formula, case, theory, remark, equilibrium charge state for EF = E_VBM of a-InGaZnO4 [e], stable charge state at the CBM of amorphous InGaZnO4 [e]
W on Ga's site near the interface of amorphous SiO2 on amorphous InGaZnO4, 6.1 Å into the amorphous InGaZnO4 from interface 1, TASK, one site in one model; shallow levels aren't counted; includes a wider rearrangement of the stack, 3, 2
C_O with added F near the a-Al2O3/a-InGaZnO4 interface, 2.8 Å into the amorphous InGaZnO4 from interface 1, TASK, one site in one model; shallow levels aren't counted; includes a wider rearrangement of the stack, 4, 3
an O vacancy near the interface of amorphous HfO2 on amorphous InGaZnO4, "0.7 Å into the amorphous InGaZnO4 from interface 1, at a site bonded to 1 Hf + 1 In + 1 Zn", TASK, one site in one model; shallow levels aren't counted; a nearby site is lower; a lower state of another sort isn't counted; a lower structure may be missing, 2, 0.00